formula & system & functional & remark & ZPE-uncorrected overall barrier [eV] & zero-point energy (ZPE) contribution to the activation barrier [eV] & attempt frequency ν0 (T = 300 °C) [s⁻¹] \\
\hline
outward hopping of atomic H at the Ru(10-11) facet & H_sub → H_ads between lowest-energy sites, starting depth ≤ 2.15 Å, weakest-bound of 7 adatoms per cell (10.6 nm⁻²), the rest coadsorbed & rev-vdW-DF2 & not checked against measurements; the saddle leads to a state with another adatom moved & 0.23 & 0.04 & 9.2e+12 \\